{"formula": "Ni5AgIn9", "sg": "P31m", "case": "+1% biaxial strain in the (0001) plane", "xc": "SOGGA", "calculated bandgap [eV]": 0.00}
{"formula": "Ti2LaKO6", "sg": "Fm-3m", "xc": "PBEsol+U", "calculated bandgap [eV]": 2.12}
{"formula": "infinite-layer NiLaO2", "case": "+2.4% strain along [001], no Poisson relaxation", "xc": "HISS", "calculated bandgap [eV]": 0.00}
{"formula": "WMoC2", "sg": "P-6m2", "case": "in the unit cell of NbMoC2", "xc": "PBEsol", "average DOS within approximately ±0.2 eV of the Fermi level [states/eV per atom]": 0.201, "Fermi velocity averaged over the Fermi surface [10⁵ m/s]": 4.918, "Voigt–Reuss–Hill shear modulus [GPa]": 246.3, "Young's modulus (Voigt–Reuss–Hill average) [GPa]": 587.5, "elastic constant C11 [GPa]": 587.9, "elastic constant C12 [GPa]": 171.8}
{"formula": "FeGaV6", "sg": "Pm-3", "xc": "MACE-MPA-0 (machine-learned potential)", "speed of sound (longitudinal, polycrystalline) [km/s]": 5.605, "speed of sound (shear waves, polycrystal) [km/s]": 3.081, "Debye temperature ΘD from the average sound velocity [K]": 436.2}
{"formula": "Mg2CdZn4O7", "sg": "R3m", "case": "-1.5% uniaxial strain along [0001]", "xc": "r2SCAN", "V/N [Å³ per atom]": 12.4}
{"formula": "Ga5Al3Ca2", "sg": "Amm2", "case": "(010) plane strained biaxially by +2%", "xc": "PBEsol", "remark": "doubtful", "E_strained − E_unstrained [meV per atom]": 5.695}
{"formula": "PdCo3Mn", "sg": "Imm2", "case": "(010) plane strained biaxially by -2.4%", "xc": "HSE06", "net magnetization [μB/atom]": 1.97}
{"formula": "Cd4Zn2Se3Te3", "sg": "Cm", "xc": "PBEsol", "calculated lowest direct bandgap [eV]": 0.470}
{"formula": "ω-titanium", "case": "+1% strain along [0001], no Poisson relaxation", "xc": "r2SCAN", "remark": "doubtful: the average over energy may be far from the value at the Fermi level itself, and can even change the other way", "average DOS within approximately ±0.2 eV of the Fermi level [states/eV per atom]": 0.850}
{"formula": "La2Ir3CuAl4", "sg": "P-4m2", "xc": "HSE06", "average DOS within approximately ±0.2 eV of the Fermi level [states/eV per atom]": 0.572}
{"formula": "In3Hg2Li3Se8", "sg": "P-4", "xc": "PBEsol", "remark": "without LO-TO splitting", "highest phonon wavenumber at q = 0 (without LO–TO splitting) [cm-1]": 346}
{"formula": "CdPt2Cr", "sg": "P4/mmm", "case": "-1.2% strain applied along the [110] axis", "xc": "PBEsol", "average DOS within approximately ±0.4 eV of the Fermi level [states/eV per atom]": 0.692, "maximum local spin moment [Bohr magnetons]": 2.028, "E_strained − E_unstrained [meV per atom]": 1.279, "uniaxial stress (tension positive) [GPa]": -2.280}
{"formula": "PbZn2SrTe4", "sg": "P2/m", "xc": "WC", "enthalpy of formation [eV/atom]": -0.57}
{"formula": "ZnMnF4", "sg": "Pnc2", "xc": "r²SCAN50", "remark": "not the ground state", "maximum local spin moment [Bohr magnetons]": 4.488, "energy relative to the P-1 phase [meV per atom]": -1.28}
{"formula": "ScTiRu6B", "sg": "P4/nmm", "xc": "LAK", "remark": "doubtful: it includes the strain energy of another functional's geometry", "enthalpy of formation [eV/atom]": -0.31}
{"formula": "SnGe4Se5", "sg": "C2/m", "xc": "GAM", "V/N [Å³ per atom]": 26.5}
{"formula": "MoVTa3C5", "sg": "Cm", "xc": "r²SCAN+SOC", "remark": "doubtful: it includes the strain energy of another functional's geometry", "enthalpy of formation [eV/atom]": -0.53}
{"formula": "HgPdV2S4", "sg": "P312", "xc": "PBEsol", "average DOS within approximately ±0.4 eV of the Fermi level [states/eV per atom]": 0.425}
{"formula": "Nb4FeCu3", "sg": "P4/mmm", "xc": "PBEsol", "incompressibility [GPa]": 186}
{"formula": "NbTiCr2N4", "sg": "P2/m", "case": "↑↑↓", "xc": "PBEsol", "average DOS within approximately ±0.4 eV of the Fermi level [states/eV per atom]": 0.485, "spin polarization near the Fermi level [%]": -4.26, "maximum local spin moment [Bohr magnetons]": 2.038, "total energy with respect to the solution started from parallel spins [meV per Cr atom]": 31.46}
{"formula": "SnKCs2OF5", "sg": "I4mm", "case": "-2.4% strain applied along the [110] axis", "xc": "r2SCAN", "E_strained − E_unstrained [meV per atom]": 2.954, "uniaxial stress (tension positive) [GPa]": -1.853}
{"formula": "Sn3Ge12Pb", "sg": "P3m1", "case": "+1% uniaxial strain along [11-20]", "xc": "r2SCAN", "a [angstrom]": 4.187, "c [angstrom]": 27.52, "mass density [g cm⁻³]": 5.666, "avg. NN distance rNN [angstrom]": 2.528, "shortest Pb–X distance (X in the first shell) [angstrom]": 2.655, "maximum first-shell bond length around lead [angstrom]": 2.703}
{"formula": "Al2PdFe2B2", "sg": "Cmmm", "case": "(001) plane strained biaxially by -2.4%", "xc": "PBEsol", "V/N [Å³ per atom]": 10.1}